{"compound": "Y-doped tetragonal (P42/nmc) HfO2 with Y on 18.8% of cation sites and compensating vacancies on 4.69% of O sites", "system": "unstressed, disorder represented by a single Hf26Y6O61 quasirandom cell", "method": "r²SCAN+rVV10", "remark": "not checked against measurements; the tetragonal cell is distorted, and is tetragonal only on average; nearer to cubic than to tetragonal", "polycrystalline bulk modulus in the Hill approximation [GPa]": 207, "isotropic aggregate shear modulus, (GV + GR)/2 [GPa]": 83}
{"compound": "monoclinic P21/c ZrO2 with 6.25% cation-site Mn doping and 3.12% of O sites vacant for charge compensation", "system": "unstressed, disorder represented by a single Zr30Mn2O62 quasirandom cell", "method": "r²SCAN+rVV10", "remark": "not checked against measurements", "polycrystalline bulk modulus in the Hill approximation [GPa]": 178, "isotropic aggregate shear modulus, (GV + GR)/2 [GPa]": 86}
{"compound": "polar orthorhombic (Pca21) Hf0.5Zr0.5O2 with Cr on 18.8% of the cation sites and compensating vacancies on 4.69% of the O sites", "system": "unstressed, disorder represented by a single Hf13Zr13Cr6O61 quasirandom cell", "method": "PBEsol", "remark": "not checked against measurements; uncertain, as one strain is very soft", "polycrystalline bulk modulus in the Hill approximation [GPa]": 158, "isotropic aggregate shear modulus, (GV + GR)/2 [GPa]": 77}
{"compound": "polar orthorhombic (Pca21) HfO2 with Y on 12.5% of the cation sites and compensating vacancies on 3.12% of the O sites, with the dopants filling adjacent cation planes in turn, normal to the polar phase's a axis", "system": "stress-free, Hf28Y4O62 cell", "method": "LDA", "remark": "not checked against measurements", "polycrystalline bulk modulus in the Hill approximation [GPa]": 227, "isotropic aggregate shear modulus, (GV + GR)/2 [GPa]": 97}
{"compound": "polar Pca2₁ phase of ZrO2 with 12.5 cat.% In and 12.5 cat.% Ta", "system": "unstressed, disorder represented by a single Zr24In4Ta4O64 quasirandom cell", "method": "HSE06", "remark": "not checked against measurements", "polycrystalline bulk modulus in the Hill approximation [GPa]": 170, "isotropic aggregate shear modulus, (GV + GR)/2 [GPa]": 97}
{"compound": "monoclinic P21/c Hf0.5Zr0.5O2 with 6.25% cation-site Lu doping and 1.56% of O sites vacant for charge compensation", "system": "unstressed, disorder represented by a single Hf15Zr15Lu2O63 quasirandom cell", "method": "r²SCAN+rVV10", "remark": "not checked against measurements", "polycrystalline bulk modulus in the Hill approximation [GPa]": 187, "isotropic aggregate shear modulus, (GV + GR)/2 [GPa]": 94}
{"compound": "polar orthorhombic (Pca21) ZrO2 with Bi on 12.5% of the cation sites and compensating vacancies on 3.12% of the O sites", "system": "unstressed, disorder represented by a single Zr28Bi4O62 quasirandom cell", "method": "r²SCAN+rVV10", "remark": "not checked against measurements; uncertain, as one strain is very soft", "polycrystalline bulk modulus in the Hill approximation [GPa]": 166, "isotropic aggregate shear modulus, (GV + GR)/2 [GPa]": 78}
{"compound": "Ge-doped polar orthorhombic (Pca2_1) ZrO2 with Ge on 6.25% of the cation sites and uncompensated vacancies on 1.56% of the O sites", "system": "unstressed, disorder represented by a single Zr30Ge2O63 quasirandom cell", "method": "LDA", "remark": "not checked against measurements", "polycrystalline bulk modulus in the Hill approximation [GPa]": 206, "isotropic aggregate shear modulus, (GV + GR)/2 [GPa]": 97}
{"compound": "Zr-substituted Pca2₁ HfO2, 75% of cation sites", "system": "unstressed, disorder represented by a single Zr24Hf8O64 quasirandom cell", "method": "LDA", "remark": "not checked against measurements", "polycrystalline bulk modulus in the Hill approximation [GPa]": 229, "isotropic aggregate shear modulus, (GV + GR)/2 [GPa]": 113}
{"compound": "Ce-substituted Pca2₁ Hf0.5Zr0.5O2, 18.8% of cation sites", "system": "unstressed, disorder represented by a single Hf13Zr13Ce6O64 quasirandom cell", "method": "r²SCAN+rVV10", "remark": "not checked against measurements", "polycrystalline bulk modulus in the Hill approximation [GPa]": 215, "isotropic aggregate shear modulus, (GV + GR)/2 [GPa]": 98}
{"compound": "La-doped tetragonal (P42/nmc) Hf0.5Zr0.5O2 with La on 18.8% of cation sites and compensating vacancies on 4.69% of O sites", "system": "unstressed, disorder represented by a single Hf13Zr13La6O61 quasirandom cell", "method": "r²SCAN+rVV10", "remark": "not checked against measurements; the tetragonal cell is distorted, and is tetragonal only on average; nearer to cubic than to tetragonal", "polycrystalline bulk modulus in the Hill approximation [GPa]": 194, "isotropic aggregate shear modulus, (GV + GR)/2 [GPa]": 75}
{"compound": "t-ZrO2 (space group P42/nmc) co-doped with 6.25% La and 6.25% Y on cation sites plus 3.12% compensating V_O per O site", "system": "unstressed, disorder represented by a single Zr28La2Y2O62 quasirandom cell", "method": "r²SCAN+rVV10", "remark": "not checked against measurements", "polycrystalline bulk modulus in the Hill approximation [GPa]": 195, "isotropic aggregate shear modulus, (GV + GR)/2 [GPa]": 69}